r²SCAN run on Hf3Ti5N8 in No. 99 (remark: doubtful: it includes the strain energy of another functional's geometry) finished: formation energy = -1.96 eV per atom